Computed values

r²SCAN predicts that Si on P's site in zinc-blende InP [F-43m] (charge -1, atom: P with 4 In at 2.54 to 2.58 Å, 4.2 Å from the defect) has a P Bader charge q (ground state) of -0.83 e and a defect-induced change in the Bader charge on phosphorus of -0.01 e.